Calculations on the O-doped Σ13 (510)[001] symmetric tilt grain boundary of bcc W (interstitial solute, areal density 3.91 nm⁻²) with LAK + Landauer transport (remark: the same calculation in r2SCAN missed its lab check on pure metals' clean boundaries; may not be converged) yield a specific resistance added to the clean boundary's of 0.928 fΩ m², a specific resistance of 1.79 fΩ m², a mean electron reflection probability of 58.1 % and a Landauer conductance per area of 0.3256 ×10¹⁵ S/m².
With PBEsol + SOC + Landauer transport, we obtain for C at the asymmetric 52.2° grain boundary (3 -4 0)/(2 -11 10) (Σ75) in fcc Ir (lowest arrangement found, 5.41 solute atoms per nm²) (remark: the same calculation in r2SCAN missed its lab check on pure metals' clean boundaries; the solute changed the boundary's structure) a specific resistance added to the clean boundary's of 0.117 fΩ m², a specific resistance of 0.729 fΩ m², a mean electron reflection probability (incident from the (3 -4 0) grain) of 58.8 %, a mean electron reflection probability (incident from the (2 -11 10) grain) of 58.2 % and a Landauer conductance per area of 0.8028 ×10¹⁵ S/m².